First-principles data

r²SCAN run on titanium technetium hydride TiTcH (#123), element: Ti finished: mean screening shift of the Ti 2p3/2 core level = 0.16 eV
r²SCAN run on titanium hydride Ti2H3 (#132) finished: mean screening shift of the Ti 2p3/2 core level = -0.03 eV